Simulation summary

Compound & Symmetry & Theory & Result \\
\hline
cubic MgS & F4̄3m & DD-RSH-CAM & offset of the lowest direct gap above the band gap calculated with DD-RSH-CAM 0.00 eV \\
cubic ZrRh₃B & Pm3̄m & r²SCAN & ρ 9.82 g/cm³; decomposition energy (negative if stable) 36 meV atom⁻¹; cohesive energy per atom 6.44 eV per atom; D(E_F) 0.02 per eV per atom \\